Computed values

compound & symmetry & system & method & result \\
\hline
rhombohedral RbYTe2 & R-3m & - & DD-PBE0 & calculated energy band gap 2.18 eV \\
rhombohedral V2Ta3 & R-3m & - & MACE-MPA-0 (machine-learned potential) & cell volume per atom 16.4 Å³/atom \\
rhombohedral GaAl4As3Sb2 & R3m & - & PET-OMAD-S (machine-learned potential) & bulk modulus B0 59 GPa \\
Cu3Au-type TaIr3 & - & at 6 GPa & HSE06 & electronic DOS in a window of about ±0.2 eV centered on the Fermi energy 0.211 states/eV per atom; average electron speed at the Fermi level 8.635 10⁵ m/s \\
tetragonal Cd4STe3 & I-42m & - & rMS-RPBEl & E_form -0.47 eV per atom \\
monoclinic K2SnCl2I4 & C2/m & - & HLE16 & effective mass of electrons 0.69 m₀ \\
hexagonal AlZr4InC2 & P-6m2 & - & PBEsol & cell volume per atom 17.5 Å³/atom \\
Hf3BN2 & Immm & -1.5% biaxial strain in the (001) plane & r2SCAN & cell volume per atom 12.1 Å³/atom \\
rhombohedral Mg2YN & R-3m & - & PET-OMat-S (machine-learned potential) & wavenumber of the lowest-lying optical phonon at the Brillouin zone centre (negative if imaginary) 62.62 1/cm \\
tetragonal HgHf2Ti & P4/mmm & - & PBEsol & electronic DOS in a window of about ±0.2 eV centered on the Fermi energy 0.947 states/eV per atom; average electron speed at the Fermi level 2.804 10⁵ m/s \\
hexagonal ZrPt6Si4 & P-6m2 & - & PET-OMat-S (machine-learned potential) & wavenumber of the lowest-lying optical phonon at the Brillouin zone centre (negative if imaginary) 25.57 1/cm \\
cubic La6Al2O & Fm-3m & - & HSE03 & electronic DOS in a window of about ±0.2 eV centered on the Fermi energy 0.713 states/eV per atom; Voigt–Reuss–Hill shear modulus 26.98 GPa; VRH-averaged elastic modulus E 67.32 GPa; elastic stiffness constant C11 82.37 GPa; elastic stiffness constant C12 25.49 GPa; elastic stiffness constant C44 26.05 GPa \\